Simulation summary

1. Pt(CH3)2(CO)2 adsorbed on Si-terminated PtSi(011) (axes b < a < c) precovered with 3.8 CH3 per nm², in-plane cell area 1.58 nm²: rev-vdW-DF2 shortest Pt–Si bond length between adsorbate and surface 2.40 Å, shortest C–Si bond length between adsorbate and surface 2.01 Å, longest Pt–C bond in the adsorbed species 2.17 Å, longest C–O bond in the adsorbed species 1.20 Å